Calculated properties

1. HfO₂ in Pca2₁, No. 29, substitutional La impurity at the Hf site, charge +2, spin 3/2, about C1 symmetry, nucleus: Hf with 7 O at 2.01 to 2.21 Å, 2.19 Å from the atom with the most spin: r2SCAN on HSE06 geometries (remark: a lower, rearranged state exists; the ground state is unsure; the defect's images may have set the spin's place; the electron may be partly the host's own; the isotropic part lacks core polarization) ¹⁷⁷Hf Fermi contact hyperfine interaction -9.87 MHz, ¹⁷⁷Hf anisotropic hyperfine parameter b (A∥ = a + 2b) -0.22 MHz